Ca$_3$Al$_2$Hf$_2$SiO$_{12}$ [I4$_1$/acd] was studied in r2SCAN+U ΔSCF, scaled to measurement, where its estimated lowest 4f→5d absorption energy of Ce³⁺ equals 2.93 eV.
The (0001) surface plane of InZr$_2$AsTe$_2$ [P$\bar{3}$m1] was studied in r2SCAN+rVV10, where its surface energy γ equals 0.3 J m-2.
NiGe(OH)$_6$ [P2$_1$] was studied in r2SCANh, where its theoretical band-gap energy equals 5.1 eV.
Cd$_2$Ge$_2$AsP$_3$ [C2] was studied in r2SCAN meta-GGA, where its net spin moment equals 0.0 μ_B/atom.
CsNb$_3$O$_8$ [Cmcm] was studied in r2SCAN meta-GGA, where its average volume per atom equals 16 Å³ per atom.
Within HSE06 hybrid DFT, KCu$_9$MgMnSb$_4$S$_{13}$ [C2] (remark: the magnetic order is undecided) is found to have a net spin moment of 0.2 μ_B/atom.
Within DD-r2SCANH with spin-orbit coupling, GaGeO$_2$(AsO$_4$) [C2] is found to have a smallest vertical gap relative to the band gap E$_g$, both from DD-r2SCANH of 0.04 eV.
As measured, HfO2 (PbCl2 type, Pnma) has a bulk modulus of 340 GPa. Within r2SCAN meta-GGA, HfO$_2$ [Pbcn] is found to have an incompressibility of 191 GPa.